Relaxed structures from a DFT study of an Al vacancy near the interface of SiO2 on the polar faces of Al0.25Ga0.75N

They can include metastable forms and reference structures, such as a clean host or a free molecule. Learned potentials proposed many of the starting structures, and made any amorphous part.

A periodic cell (Al39Ga118H12N150O146Si66, charge +2, net moment 1 μB), relaxed in HSE06:
531
Lattice="11.0371 11.4701 0 -11.9201 11.4701 0 0.8757 -0.6175 24.9292" pbc="T T T"
N 2.296 8.836 0.433
N -2.985 7.174 0.491
N -9.169 8.83 0.461
N -3.418 18.639 0.498
N -6.849 11.055 0.603
N 4.622 11.068 0.575
N -2.074 4.156 0.689
N 3.292 5.708 0.713
N 0.157 6.442 0.698
N -6.054 7.927 0.699
N 5.427 7.929 0.696
N -2.507 15.616 0.694
N -5.677 16.35 0.748
N 2.857 17.181 0.732
N -0.271 17.906 0.717
N 1.034 3.39 0.85
N -0.725 9.558 0.843
N 5.8 16.362 0.751
N -1.099 1.139 0.937
N -3.692 10.313 0.859
N 7.789 10.32 0.87
N -10.033 11.879 0.883
N 1.442 11.884 0.865
N -1.545 12.598 0.938
N -4.689 13.365 0.88
N 6.787 13.384 0.869
N 0.597 14.859 0.862
N -1.153 21.026 0.851
N -7.784 14.156 0.956
N 3.695 14.165 0.952
Ga -3.449 5.406 1.247
Ga 1.914 7.031 1.24
Ga -1.187 7.709 1.225
Ga -7.377 9.294 1.222
Ga 4.081 9.308 1.174
Ga -3.886 16.86 1.223
Ga -1.608 19.177 1.218
Ga -0.323 4.698 1.332
Al 5.016 6.157 1.347
Ga -4.257 8.505 1.309
Ga 7.228 8.508 1.284
Al -10.412 10.059 1.28
Al 1.048 10.066 1.263
Ga 6.346 11.567 1.317
Ga -8.168 12.308 1.313
Ga 3.3 12.322 1.298
Ga -0.758 16.161 1.343
Ga 1.49 18.498 1.27
Ga -2.462 2.397 1.403
Ga 2.787 3.963 1.41
Al -1.989 10.849 1.438
Al 9.507 10.86 1.417
Ga -5.122 11.544 1.355
Ga -2.902 13.853 1.41
Ga 2.35 15.44 1.429
Al 4.582 17.641 1.38
Al 0.6 1.654 1.458
Al 0.154 13.12 1.458
Ga -6.009 14.625 1.493
Ga 5.467 14.645 1.501
N -3.44 5.452 3.243
N 1.965 7.015 3.229
N -1.206 7.722 3.208
N -7.367 9.229 3.229
N 4.09 9.243 3.178
N 1.095 9.989 3.184
N -3.875 16.909 3.229
N -1.626 19.193 3.211
N 0.668 21.453 3.207
N 0.636 1.647 3.326
N 2.807 3.99 3.349
N -0.307 4.692 3.283
N 5.002 6.208 3.259
N -4.317 8.485 3.262
N 7.171 8.488 3.28
N -2.033 10.794 3.313
N 9.47 10.804 3.302
N -5.142 11.558 3.311
N 6.329 11.577 3.281
N -8.187 12.325 3.293
N 3.283 12.331 3.276
N 0.188 13.114 3.325
N -0.746 16.161 3.296
N 4.568 17.691 3.283
N 1.537 18.484 3.265
N -2.943 13.873 3.36
N 8.537 13.878 3.353
N -6.008 14.669 3.411
N 5.467 14.68 3.416
N 2.37 15.468 3.366
Al 5.383 7.996 3.746
Al 2.368 8.763 3.847
Ga 7.68 10.332 3.822
Ga -3.366 18.662 3.822
Ga -1.142 1.141 3.918
Ga 1.03 3.442 3.937
Ga -2.085 4.218 3.92
Al 3.235 5.745 3.856
Ga 0.158 6.487 3.861
Ga -2.963 7.225 3.891
Al -6.05 7.99 3.866
Ga -0.695 9.5 3.855
Ga -3.815 10.272 3.915
Ga -6.899 11.019 3.919
Ga 4.568 11.032 3.886
Ga -9.961 11.799 3.873
Ga 1.511 11.795 3.868
Ga -1.589 12.587 3.925
Ga -7.797 14.124 3.937
Ga 3.681 14.125 3.943
Ga 0.597 14.902 3.945
Ga -2.516 15.668 3.92
Al -5.59 16.433 3.876
Al 5.882 16.452 3.917
Al 2.829 17.218 3.908
Ga -0.258 17.947 3.87
Al 1.953 20.23 3.884
Ga -1.12 20.974 3.853
Ga -4.707 13.337 3.965
Ga 6.77 13.359 3.959
N 5.388 8.037 5.679
N 3.215 5.759 5.772
N 0.186 6.456 5.84
N -2.952 7.251 5.847
N -6.061 8.031 5.781
N 2.396 8.735 5.765
N -0.699 9.514 5.806
N 7.636 10.332 5.849
N 4.608 11.011 5.85
N -9.976 11.814 5.826
N 1.505 11.805 5.819
N -5.581 16.45 5.793
N 5.888 16.447 5.815
N 2.796 17.226 5.813
N -3.384 18.712 5.837
N 1.966 20.215 5.816
N -1.141 20.983 5.815
N 1.001 3.451 5.875
N -2.033 4.217 5.872
N -3.852 10.316 5.876
N -6.877 11.016 5.889
N -1.596 12.585 5.864
N 9.884 12.587 5.862
N -4.729 13.321 5.909
N 6.756 13.31 5.901
N -7.801 14.132 5.886
N 3.676 14.114 5.887
N 0.557 14.915 5.879
N -2.481 15.695 5.88
N -0.256 17.929 5.859
Ga 7.171 8.524 5.989
Ga 4.991 6.247 6.277
Ga 2.781 3.963 6.441
Al -0.293 4.707 6.446
Al 1.917 6.998 6.399
Al 4.115 9.269 6.403
Ga -2.041 10.778 6.444
Ga 9.458 10.793 6.428
Ga -2.932 13.861 6.446
Ga 8.544 13.876 6.45
Al -0.727 16.165 6.447
Al 1.501 18.457 6.413
Ga 0.629 1.63 6.46
Ga -3.397 5.471 6.511
Ga -1.174 7.75 6.456
Ga -4.299 8.512 6.494
Al -7.328 9.26 6.45
Ga 1.06 10.026 6.454
Al -5.151 11.56 6.483
Al 6.309 11.568 6.458
Ga -8.214 12.316 6.477
Ga 3.261 12.304 6.48
Ga 0.184 13.087 6.465
Ga -6.023 14.659 6.478
Ga 5.454 14.665 6.474
Ga 2.346 15.428 6.452
Ga -3.838 16.93 6.501
Ga 4.575 17.723 6.497
Ga -1.596 19.222 6.452
Ga 0.629 21.508 6.458
N -0.286 4.678 8.331
N 1.937 6.967 8.304
N 4.153 9.21 8.265
N -0.731 16.143 8.337
N 1.507 18.439 8.318
N 0.675 1.592 8.409
N 2.838 3.954 8.381
N 5.053 6.442 8.386
N -1.197 7.775 8.405
N -7.296 9.243 8.367
N -10.412 10.099 8.43
N 1.08 10.076 8.418
N -2.032 10.764 8.38
N 9.469 10.773 8.373
N -5.158 11.595 8.382
N 6.317 11.572 8.361
N 3.258 12.326 8.436
N -8.237 12.377 8.434
N 0.219 13.042 8.41
N -2.943 13.852 8.37
N 8.542 13.851 8.375
N 5.424 14.707 8.432
N -6.052 14.759 8.444
N 2.377 15.385 8.388
N -1.638 19.253 8.416
N -3.44 5.449 8.464
N -6.413 6.252 8.493
N -4.341 8.49 8.46
N -3.889 16.941 8.475
N 5.48 7.57 8.701
Ga 0.119 6.477 8.946
Ga 2.427 8.753 8.939
Al 3.681 14.129 8.934
Al -7.799 14.165 8.95
Ga -0.257 17.921 8.938
Ga 1.954 20.238 8.925
Ga 1.038 3.411 9.032
Ga -2.057 4.181 9.011
Ga -3.811 10.287 9.001
Ga 4.565 10.941 9.037
Ga -6.912 11.051 9.029
Al 1.526 11.819 9.038
Ga -1.598 12.557 8.969
Ga 9.915 12.622 8.984
Ga -4.709 13.381 9.03
Ga 6.755 13.429 9.024
Ga 0.61 14.846 9.035
Ga -2.463 15.584 9.024
Ga 2.852 17.148 9.034
Ga 3.171 5.7 9.089
Ga -2.961 7.248 9.104
Al -6.049 8.015 9.15
Ga -0.686 9.539 9.084
Ga 7.757 10.645 9.12
Al -9.946 11.848 9.057
Al 5.883 16.433 9.136
Ga -1.117 21.025 9.128
Al -5.527 16.383 9.234
Ga -3.131 18.478 9.282
N -7.833 14.212 10.781
N 3.65 14.188 10.771
N -2.04 4.107 10.916
N 0.171 6.496 10.866
N 2.382 8.694 10.872
N -3.78 10.302 10.915
N 7.691 10.267 10.922
N -1.624 12.592 10.867
N 9.86 12.569 10.882
N -2.492 15.589 10.928
N -0.285 17.97 10.86
N 1.923 20.159 10.856
N 0.996 3.322 10.966
N 3.213 5.741 11.027
N -2.941 7.248 11.043
N -6.947 11.033 11.016
N 4.527 10.998 11.016
N -9.921 11.865 11.003
N 1.545 11.854 10.985
N -4.673 13.405 10.974
N 6.816 13.37 10.964
N 0.547 14.781 10.977
N 2.764 17.19 11.011
N -6.132 8.082 11.138
N -0.643 9.587 11.081
N -5.617 16.427 11.133
N 5.877 16.399 11.094
N -3.382 18.717 11.104
N -1.082 21.057 11.113
Al 1.881 6.979 11.234
Al 1.445 18.425 11.193
Ga -0.281 4.682 11.524
Ga -5.121 11.587 11.517
Ga 6.31 11.583 11.546
Ga -8.111 12.484 11.514
Ga 3.35 12.451 11.454
Al 0.107 13.003 11.548
Al 8.585 13.846 11.545
Ga -0.715 16.143 11.53
Al 0.56 1.557 11.553
Ga 1.193 10.049 11.6
Ga -10.271 10.06 11.611
Ga -2.04 10.834 11.552
Ga 9.442 10.826 11.637
Al -2.895 13.835 11.553
Ga -6.114 14.557 11.612
Ga 5.378 14.552 11.585
Ga 2.313 15.354 11.646
Ga 2.747 3.905 11.664
Ga -3.312 5.412 11.664
Ga -1.144 7.749 11.74
N 5.318 8.099 11.712
Ga -4.257 8.55 11.683
Al -7.525 9.337 11.653
Ga -3.773 16.853 11.725
Ga 7.138 8.527 11.783
Al 3.958 9.31 11.764
Ga 4.538 17.689 11.8
Ga -1.554 19.23 11.806
Ga 4.961 6.269 11.959
O -6.873 13.473 13.04
O 4.67 13.456 13.025
O -8.82 9.746 13.107
O 2.619 9.748 13.143
O 0.263 1.022 13.182
H 2.762 3.799 13.186
O -0.213 12.402 13.156
O -2.59 13.616 13.237
O 8.888 13.647 13.234
H 2.361 15.239 13.167
O -0.09 5.146 13.258
H -0.934 7.848 13.259
O -4.986 11.43 13.284
O 6.543 11.351 13.287
O -0.548 16.643 13.254
H -1.317 19.315 13.316
O -2.769 5.251 13.37
O -3.972 8.94 13.447
O -3.226 16.705 13.414
O 7.789 8.949 13.451
O 4.533 17.526 13.62
O 4.884 5.795 13.731
O -2.408 11.051 13.715
O 9.134 11.101 13.702
Si -1.619 12.552 13.948
Si -3.997 10.429 14.038
Si 9.884 12.62 13.955
Si 7.571 10.408 14.057
Si -1.389 5.241 14.196
Si -1.828 16.703 14.217
O 3.31 7.678 14.601
Si 4.783 13.741 14.64
O 2.803 19.157 14.608
Si -8.494 9.268 14.689
Si 3.003 9.255 14.697
Si -6.736 13.761 14.659
O -5.519 14.851 14.789
O 5.947 14.887 14.775
O -7.103 10.027 14.914
O 4.386 10.043 14.909
Si 4.086 6.307 15.031
Si 3.682 17.825 14.957
O 3.307 14.174 15.138
O -8.196 14.251 15.143
O -1.304 4.012 15.235
O -1.391 6.555 15.174
O -1.726 15.462 15.228
O 2.553 16.68 15.214
O -1.836 18.017 15.192
O 2.885 5.263 15.377
O -0.863 1.476 15.501
O 5.2 12.473 15.533
O -1.282 12.918 15.479
O -4.582 10.499 15.554
O 6.939 10.456 15.552
O -6.376 12.478 15.552
O 1.146 3.205 15.747
O 0.732 14.674 15.681
O -9.613 9.537 15.82
O 1.9 9.497 15.848
Si 5.386 10.904 15.841
Si 2.259 15.203 15.814
Si 2.664 3.745 15.889
O -3.734 5.592 15.883
Si -6.134 10.917 15.857
O -4.175 17.051 15.902
Si -0.423 2.96 16.05
Si -0.831 14.401 16.018
Si -4.798 15.534 16.082
Si 6.675 15.552 16.072
O -6.462 6.581 16.328
Si -2.539 6.663 16.291
Si -2.985 18.127 16.309
O 5.01 6.56 16.38
O -2.844 8.258 16.526
O 8.628 8.251 16.546
O -0.555 9.631 16.648
O -3.767 14.486 16.749
O 7.686 14.49 16.747
O -1.013 21.109 16.659
O 5.473 15.751 17.141
Si 0.964 9.365 17.179
O -5.998 15.722 17.154
Si 0.514 20.853 17.172
O 4.91 10.571 17.338
O 2.987 3.717 17.449
Si -2.003 9.38 17.354
Si 9.464 9.38 17.372
O -6.611 10.573 17.35
O 2.538 15.264 17.379
O -0.883 3.058 17.606
O -2.863 10.73 17.626
O 8.607 10.732 17.647
O -1.283 14.502 17.579
Si 5.576 5.738 17.695
O -2.033 6.161 17.744
Si 5.129 17.243 17.66
O -2.464 17.629 17.756
O 1.066 7.911 17.93
O 0.633 19.397 17.918
Si -2.44 2.967 18.096
Si -2.838 14.422 18.085
O -10.06 10.527 18.241
O 1.423 10.516 18.243
O 6.913 6.246 18.513
O -4.579 6.288 18.483
Si 2.681 16.075 18.745
O 3.932 17.108 18.726
Si 3.123 4.579 18.788
O 4.387 5.594 18.766
Si -3.074 5.778 18.925
O -1.598 8.904 18.852
Si -6.552 11.01 18.907
Si 4.928 11.001 18.896
O -3.039 13.042 18.873
O 8.403 13.054 18.882
Si -3.494 17.224 18.939
O -2.048 20.374 18.867
O 1.82 5.517 18.983
Si -3.448 11.493 18.954
Si 8.021 11.499 18.973
O 1.373 16.998 18.977
O -2.935 4.166 19.081
O -7.43 12.359 19.131
O 4.048 12.351 19.103
O -3.322 15.615 19.084
O -5.021 11.387 19.156
O 6.452 11.369 19.19
Si 1.373 7.04 19.285
Si 0.94 18.525 19.277
O -7.032 9.726 19.793
O 4.431 9.717 19.774
Si -10.24 11.081 19.768
Si 1.236 11.083 19.763
O 2.943 14.888 19.795
O 3.371 3.419 19.87
O 2.101 1.154 19.98
O 2.6 7.785 20.026
O 1.665 12.627 19.966
O 2.171 19.263 20.015
Si -8.342 13.308 20.097
Si 3.144 13.312 20.064
Si -1.528 9.833 20.185
Si 9.948 9.837 20.198
O -0.295 10.865 20.189
O 11.189 10.856 20.2
O -2.591 6.497 20.283
O 0.088 6.867 20.278
O -2.826 10.77 20.265
O 8.661 10.787 20.282
O -3.015 17.95 20.296
O -0.343 18.365 20.277
Si -8.209 9.091 20.713
Si 3.259 9.09 20.706
O -9.341 10.238 20.81
O 2.131 10.241 20.809
Si -1.305 7.118 21.049
Si -1.736 18.593 21.053
O -1.438 8.71 21.323
O -1.894 20.182 21.336
O -7.586 13.34 21.521
O 3.903 13.36 21.487
O -6.11 11.213 22.099
O 5.361 11.227 22.083
O -7.837 8.652 22.241
O 3.64 8.66 22.237
O -1.391 6.455 22.56
Si -6.666 12.618 22.602
Si 4.806 12.637 22.585
O -1.815 17.932 22.567
O 5.365 4.196 23.227
O 1.554 7.314 23.248
O -5.333 8.632 23.179
O 6.157 8.637 23.176
O 4.921 15.675 23.233
O 0.005 4.275 23.289
O 2.763 4.71 23.339
O -0.435 15.75 23.299
O 1.127 18.775 23.271
O -1.269 1.914 23.395
O -2.693 4.1 23.395
O -4.081 6.251 23.41
O -5.481 13.406 23.386
O -1.716 13.384 23.393
O 5.992 13.416 23.375
O -3.129 15.58 23.413
O 2.325 16.161 23.361
O -4.512 17.722 23.405
O 1.565 0.867 23.523
Si 2.694 8.384 23.539
Ga -5.446 10.368 23.533
Ga 6.027 10.38 23.508
O 1.108 12.354 23.519
O 4.693 6.61 23.551
O -2.751 8.326 23.582
O 8.734 8.322 23.606
O -1.135 10.34 23.648
O -3.707 10.906 23.602
O 7.773 10.902 23.605
O 4.233 18.085 23.563
Si 2.276 19.838 23.557
Ga 1.195 5.571 23.665
Si -2.525 6.741 23.678
O -9.455 9.85 23.702
O 2.007 9.866 23.681
O 10.35 10.341 23.67
O 3.691 12.123 23.728
Ga -4.895 15.176 23.714
Ga 6.582 15.19 23.72
Ga 0.767 17.032 23.682
Si -2.955 18.204 23.678
Si -1.265 3.46 23.798
Si 4.213 5.076 23.836
Si 6.162 7.233 23.838
O -7.772 12.101 23.754
Si -1.699 14.926 23.803
Ga -0.184 0.593 23.878
Si -5.327 7.231 23.851
Ga -0.636 12.055 23.879
Si 3.772 16.546 23.856
Si -2.608 9.848 24.018
Si 8.874 9.849 24.022
Si 2.281 11.418 24.034
Si -9.187 11.403 24.05
H 1.932 2.748 24.755
H 0.087 9.043 24.754
H -3.847 12.712 24.785
H 7.628 12.75 24.774
H 1.5 14.223 24.767
H -0.323 20.508 24.76
H -6.808 13.569 24.872
H 4.67 13.589 24.869
